First-principles data

When FeB2 (P21/m, #11) is calculated with r²SCAN (remark: the magnetic order is undecided), the largest local moment is 1.76 μB, the magnetic polarization J is 0.00 T, the absolute spin polarisation at the Fermi level is 0.00 % and the energy advantage of parallel spin alignment over the best alternative arrangement is -1 meV per magnetic atom. We ran r²SCAN+rVV10 on MoMnSb2 (P-3m1, #164) (remark: the magnetic order is undecided) and found that its largest local moment is 3.97 μB, its magnetic polarization J is 0.00 T, its absolute spin polarisation at the Fermi level is 0.00 % and its energy advantage of parallel spin alignment over the best alternative arrangement is -3 meV per magnetic atom. We ran r²SCAN+U on Cs4Li2Cu4CoAlF24 (P2/m) (remark: the magnetic order is undecided) and found that its largest local moment is 3.06 μB, its magnetic polarization J is 0.09 T and its energy advantage of parallel spin alignment over the best alternative arrangement is -59 meV per magnetic atom. When Cu3In2O6 (C2/m, #12) is calculated with HSE06, the largest local moment is 0.76 μB, the magnetic polarization J is 0.00 T and the energy advantage of parallel spin alignment over the best alternative arrangement is -5 meV per magnetic atom. We ran revTPSS on MoMn4OsZn2C (Pmmm) and found that its largest local moment is 2.21 μB, its magnetic polarization J is 0.93 T, its absolute spin polarisation at the Fermi level is 0.00 % and its energy advantage of parallel spin alignment over the best alternative arrangement is 24 meV per magnetic atom. When BiNbSb2Te6 (P3, #143) is calculated with r²SCAN+rVV10 (remark: the magnetic order is undecided), the largest local moment is 0.46 μB, the magnetic polarization J is 0.01 T, the absolute spin polarisation at the Fermi level is 0.00 % and the energy advantage of parallel spin alignment over the best alternative arrangement is 0.0 meV per magnetic atom. When FeNi2Ge3 (Pnma, #62) is calculated with PBEsol, the largest local moment is 0.68 μB, the magnetic polarization J is 0.00 T, the absolute spin polarisation at the Fermi level is 0.00 % and the energy advantage of parallel spin alignment over the best alternative arrangement is -8 meV per magnetic atom. When LiV2S4 (F-43m, #216) is calculated with r²SCAN+rVV10, the largest local moment is 1.39 μB, the magnetic polarization J is 0.29 T and the energy advantage of parallel spin alignment over the best alternative arrangement is 12 meV per magnetic atom. When Co7Ge (Cmcm, #63) is calculated with r²SCAN, the largest local moment is 1.97 μB and the energy advantage of parallel spin alignment over the best alternative arrangement is 139 meV per magnetic atom. We ran r²SCAN on Co3Zn (Fm-3m, #225) and found that its largest local moment is 2.20 μB, its magnetic polarization J is 1.34 T, its absolute spin polarisation at the Fermi level is 38 % and its energy advantage of parallel spin alignment over the best alternative arrangement is 85 meV per magnetic atom. When U2VIr3 (P63/mmc) is calculated with r²SCAN (remark: the magnetic order is undecided), the largest local moment is 1.80 μB, the magnetic polarization J is 0.48 T, the absolute spin polarisation at the Fermi level is 38 % and the energy advantage of parallel spin alignment over the best alternative arrangement is 1.7 meV per magnetic atom. When MnIr2Ga4 (R-3m, #166) is calculated with r²SCAN, the largest local moment is 3.63 μB, the magnetic polarization J is 0.38 T, the absolute spin polarisation at the Fermi level is 28 % and the energy advantage of parallel spin alignment over the best alternative arrangement is 6 meV per magnetic atom. We ran r²SCAN+U on NiCrO4 (Cmcm, #63) and found that its largest local moment is 1.67 μB, its magnetic polarization J is 0.00 T and its energy advantage of parallel spin alignment over the best alternative arrangement is -6 meV per magnetic atom. We ran r²SCAN on SrCa2BiN3 (C2/m, #12) and found that its largest local moment is 0.25 μB, its magnetic polarization J is 0.01 T and its absolute spin polarisation at the Fermi level is 8 %. When Zr2VFe3 (P63/mmc, #194) is calculated with PBEsol, the largest local moment is 1.13 μB, the magnetic polarization J is 0.00 T, the absolute spin polarisation at the Fermi level is 0.00 % and the energy advantage of parallel spin alignment over the best alternative arrangement is -8 meV per magnetic atom. We ran r²SCAN+U on Ti3OsReO10 (P-421m, #113) and found that its largest local moment is 1.25 μB, its magnetic polarization J is 0.00 T, its absolute spin polarisation at the Fermi level is 0.00 % and its energy advantage of parallel spin alignment over the best alternative arrangement is -43.3 meV per magnetic atom. We ran r²SCAN+U on Y2NiSiO6 (C2/c) and found that its largest local moment is 1.63 μB, its magnetic polarization J is 0.00 T and its energy advantage of parallel spin alignment over the best alternative arrangement is -47 meV per magnetic atom. When Ni2Pd5Sb (I4/mmm, #139) is calculated with r²SCAN, the largest local moment is 1.00 μB, the magnetic polarization J is 0.00 T, the absolute spin polarisation at the Fermi level is 0.00 % and the energy advantage of parallel spin alignment over the best alternative arrangement is -7 meV per magnetic atom. We ran r²SCAN+U on SrBiCoSbO6 (Pc, #7) and found that its largest local moment is 2.60 μB, its magnetic polarization J is 0.00 T and its energy advantage of parallel spin alignment over the best alternative arrangement is -8 meV per magnetic atom. When Cs23Ti12O35 (P1, #1) is calculated with r²SCAN+U (remark: the magnetic order is undecided), the largest local moment is 0.37 μB, the magnetic polarization J is 0.01 T and the energy advantage of parallel spin alignment over the best alternative arrangement is 0.0 meV per magnetic atom. We ran r²SCAN+U+rVV10 on Ta2VO7 (P21/c, #14) (remark: the magnetic order is undecided) and found that its largest local moment is 0.86 μB, its magnetic polarization J is 0.10 T and its energy advantage of parallel spin alignment over the best alternative arrangement is 0.0 meV per magnetic atom. We ran r²SCAN on FeScAlVN4 (Pc, #7) and found that its largest local moment is 3.10 μB, its magnetic polarization J is 0.16 T, its absolute spin polarisation at the Fermi level is 39 % and its energy advantage of parallel spin alignment over the best alternative arrangement is -45 meV per magnetic atom. When LiMgSc5V2N8 (P2/m, #10) is calculated with r²SCAN, the largest local moment is 1.30 μB, the magnetic polarization J is 0.00 T and the energy advantage of parallel spin alignment over the best alternative arrangement is -103 meV per magnetic atom. We ran r²SCAN on VMn3Pd2 (Cmmm) and found that its largest local moment is 3.91 μB, its magnetic polarization J is 1.26 T and its absolute spin polarisation at the Fermi level is 29 %. We ran r²SCAN on Sc5MgSi (P2/m) and found that its largest local moment is 0.47 μB, its magnetic polarization J is 0.00 T and its absolute spin polarisation at the Fermi level is 0.00 %. We ran r²SCAN on V5Mn2Zn3 (Pmmm) and found that its largest local moment is 3.15 μB, its magnetic polarization J is 0.00 T and its absolute spin polarisation at the Fermi level is 0.00 %. We ran r²SCAN on Mn2Ni3Si3 (P21/m, #11) (remark: the magnetic order is undecided) and found that its largest local moment is 3.31 μB, its magnetic polarization J is 0.40 T, its absolute spin polarisation at the Fermi level is 17 % and its energy advantage of parallel spin alignment over the best alternative arrangement is -2 meV per magnetic atom. When LaCoO3 (phase not stated) is measured, the saturation moment per atom is 0.14 μB (film, 10 K, epitaxially strained on LSAT(111)). When LaCoO3 (C2/c, #15) is calculated with HSE06, the largest local moment is 3.02 μB and the magnetic polarization J is 0.41 T. When Cs2CuF6 (I4/mmm) is calculated with r²SCAN (remark: the magnetic order is undecided), the largest local moment is 0.52 μB, the magnetic polarization J is 0.07 T and the energy advantage of parallel spin alignment over the best alternative arrangement is 0.0 meV per magnetic atom. We ran r²SCAN on PdRuMoO6 (P42nm, #102) and found that its largest local moment is 0.81 μB, its magnetic polarization J is 0.00 T and its absolute spin polarisation at the Fermi level is 90 %. When Cr3SiTe3 (R-3m, #166) is calculated with r²SCAN, the largest local moment is 3.37 μB, the magnetic polarization J is 0.25 T, the absolute spin polarisation at the Fermi level is 27 % and the energy advantage of parallel spin alignment over the best alternative arrangement is -60 meV per magnetic atom. When Sm2Zr3Ge4 (P21/c, #14) is calculated with r²SCAN (remark: 4f moments left out; the magnetic order is undecided), the largest local moment is 0.07 μB, the magnetic polarization J is 0.01 T and the absolute spin polarisation at the Fermi level is 5 %.